First-principles data

rev-vdW-DF2 predicts that SiBr₃Cl(ads) → SiBr₂Cl(ads) + Br(ads) on Si-terminated Mo₃Si(110) (remark: DFT didn't follow the whole path) has a Si-Br distance in the transition state (breaking bond) of 2.35 Å, a magnitude of the transition state's imaginary frequency (rigid slab) of 68 cm-1, a net Bader charge on the adsorbate in the transition state of -0.22 e and a zero-point correction to the forward barrier of -0.02 eV. rev-vdW-DF2 gives the elementary step SiH₂Br* → SiH₂* + Br* on Si-terminated MoSi₂(101̄1) (hexagonal phase) a Si-Br distance in the transition state (breaking bond) of 2.92 Å, a magnitude of the transition state's imaginary frequency (rigid slab) of 70 cm-1, a net Bader charge on the adsorbate in the transition state of -0.42 e and a zero-point correction to the forward barrier of -0.01 eV. rev-vdW-DF2 gives the reaction SiBr4* → SiBr3* + Br* on Si-terminated ZrSi2(021) (axes c < a < b) a Si-Br distance in the transition state (breaking bond) of 2.45 Å, a magnitude of the transition state's imaginary frequency (rigid slab) of 36 cm-1, a net Bader charge on the adsorbate in the transition state of -0.38 e and a zero-point correction to the forward barrier of -0.02 eV. rev-vdW-DF2 predicts that the dissociation of adsorbed SiBrCl₂ into adsorbed SiCl₂ and Br on Si/Ti-terminated C54 TiSi₂(131) (a < b < c setting) has a Si-Br distance in the transition state (breaking bond) of 2.90 Å, a magnitude of the transition state's imaginary frequency (rigid slab) of 76 cm-1, a net Bader charge on the adsorbate in the transition state of -0.87 e and a zero-point correction to the forward barrier of -0.01 eV. rev-vdW-DF2 predicts that SiH₃Br(ads) → SiH₃(ads) + Br(ads) on Si-terminated NbSi₂(101̄2) (remark: it probably has a faster way to split) has a Si-Br distance in the transition state (breaking bond) of 2.67 Å, a magnitude of the transition state's imaginary frequency (rigid slab) of 76 cm-1, a net Bader charge on the adsorbate in the transition state of -0.75 e and a zero-point correction to the forward barrier of -0.02 eV. rev-vdW-DF2 gives SiBr* + H* → HBr* + Si* on an Si-terminated tetragonal-phase WSi₂(112) slab a Si-Br distance in the transition state (breaking bond) of 3.27 Å, a Br-H distance in the transition state (forming bond) of 1.73 Å, a magnitude of the transition state's imaginary frequency (rigid slab) of 180 cm-1, a net Bader charge on the adsorbate in the transition state of -0.32 e and a zero-point correction to the forward barrier of -0.13 eV.